We ran HSE06 on H_i near the interfaces of ZrO2 with a SiO2 interlayer on Si(001) (d = 0.3 Å into a-SiO2 from the lower Si(001) interface (#4), bound to 1 O (q = +1) and to 1 Si (q = -1)) (remark: one site in one model; one charge is only metastable; its depth differs with its charge; this method missed its lab check; includes rebonding) and found that its mass-weighted atomic displacement on charge capture or emission, ΔQ (+1/0) is 6.7 amu^½ Å.